Simulation summary

* orthorhombic Sc-Mg compound ScMg5(1 3 1) [Cmmm, #65]: r²SCAN surface energy σ 0.84 J/m²
* Ta5W4 [I4/mmm], (001) surface: r²SCAN vacuum work function 4.00 eV